Computed values

Q: What does HISS give for Mg1 N1 Sc1 Zr2 (space group P4/mmm) (ε_biax = +2.4% in the (001) plane)?
A: The lowest optical phonon frequency at Γ (imaginary shown as negative) is 182.9 1/cm.